{"formula": "t-phase ZrO2 (space group P42/nmc) with 12.5 cation% Sc and 6.25 cation% W", "case": "stress-free, one quasi-random Zr26Sc4W2O64 cell", "xc": "r²SCAN+rVV10", "effective coordination number of Sc": 6.4, "mean bond length of Sc [Å]": 2.157, "effective coordination number of Zr": 6.6, "mean bond length of Zr [Å]": 2.150, "effective coordination number of W": 5.1, "mean bond length of W [Å]": 1.875}